PBEsol run on Co5Ga4Al [P4/mmm], [110] axis strained uniaxially by -1.5% finished: volume per atom = 11.4 Å^3/atom
r2SCAN run on WGeO4 [Pnna], biaxial ε_∥ = +1%, (001) plane finished: a-axis length = 5.602 Å, unit cell dimension b = 11.53 Å, c lattice constant = 4.953 Å, ρ = 6.653 g/cm^3, avg. NN distance r_NN = 1.867 Å, minimum first-shell distance around W = 1.807 Å
PBEsol run on Co3Si [Cmcm] finished: a-axis length = 6.193 Å, unit cell dimension b = 7.331 Å, c lattice constant = 3.641 Å, ρ = 8.232 g/cm^3, avg. NN distance r_NN = 2.312 Å
r2SCAN+rVV10 run on C28H32CdO9 [C2], at 1.5 GPa finished: average electron effective mass = 2.86 m₀
MACE-MPA-0 (machine-learned potential) run on Ta5RuGe2 [P-4m2] finished: Hill shear modulus = 83.79 GPa, aggregate Young's modulus Y (VRH) = 225.5 GPa, C11 = 376.7 GPa, C12 = 164.3 GPa, C13 = 170.8 GPa, C33 = 433.1 GPa
r2SCAN run on rutile VO2, shear strain of +3.38% between the [110] and [001] directions finished: electronic density of states near the Fermi level (within about 0.2 eV) = 0.458 states/eV per atom, spin polarization around the Fermi energy = 100 %, maximum local spin moment = 0.962 μ_B, strain-induced change in total energy = 4.576 meV per atom, τ = 4.405 GPa
rev-vdW-DF2 run on Nb2MoWSe8 [Pm], biaxial ε_∥ = -1%, (001) plane finished: electronic density of states near the Fermi level (within about 0.4 eV) = 0.435 states/eV per atom, strain-induced change in total energy = 2.847 meV per atom, average of the two in-plane principal stresses (tension taken as positive) = -2.031 GPa
HSE06 run on Y3Zn2In3 [P-62m] (remark: doubtful: it relaxed to a cell whose proportions differ from the given one's by over 8%) finished: formation energy = -0.51 eV atom⁻¹